DFT results

Q: What does r2SCAN give for Pt5ScSi [P4/mmm]?
A: The shear modulus is 92 GPa and the Young's modulus E is 243 GPa.

Q: What does r2SCAN give for RuAl3O6 [R32]?
A: The shear modulus is 147 GPa and the Young's modulus E is 371 GPa.

Q: What does r2SCAN+rVV10 give for Ga17O21N3 [Cm]?
A: The shear modulus is 92 GPa and the Young's modulus E is 241 GPa.

Q: What does r2SCAN+rVV10 give for CuB2C8N8 [C2/m]?
A: The shear modulus is 9 GPa and the Young's modulus E is 23 GPa.

Task: estimate the r2SCAN+rVV10 result for Sc3AsSe3 [I4132].
Answer: shear modulus 43 GPa and Young's modulus E 106 GPa

Task: estimate the r2SCAN result for Pa3BaN3Te [P4/nmm].
Answer: shear modulus 23 GPa and Young's modulus E 63 GPa

Q: What does r2SCAN give for Ti4Ba2O7N [I4/mmm]?
A: The shear modulus is 86 GPa and the Young's modulus E is 219 GPa.

Task: estimate the r2SCAN result for Ti9Al2Ni4O25 [P21/m].
Answer: shear modulus 79 GPa and Young's modulus E 207 GPa

Measurements on SnO2 (P42/mnm) find a shear modulus of 101.7 GPa and a Young's modulus of 263 GPa (298 K).
Task: estimate the r2SCAN+rVV10 result for α-PbO2-type SnO2 [Pbcn].
Answer: shear modulus 91 GPa and Young's modulus E 239 GPa

Q: What does r2SCAN give for ZrSc2O4 [Cmcm]?
A: The shear modulus is 91 GPa and the Young's modulus E is 238 GPa.

Task: estimate the r2SCAN result for Ta36AuSi17C18 [R3m].
Answer: shear modulus 116 GPa and Young's modulus E 299 GPa

Q: What does r2SCAN give for Pt5SiSb [P4/mmm]?
A: The shear modulus is 26 GPa and the Young's modulus E is 75 GPa.